First-principles data

crystal & system & theory & remark & thermodynamic transition level ε(+1/0) relative to the 4H-SiC valence band maximum [eV] \\
\hline
As substituting for the C atom at a dangling-bond site (three Si back bonds) near the interface between SiO$_{2}$ and the polar faces of 4H-SiC & in the 4H-SiC, 1.0 Å away from interface 2 with SiO$_{2}$, C face (000$\bar{1}$) & HSE & one site in one model; this method missed its lab check & 0.05 \\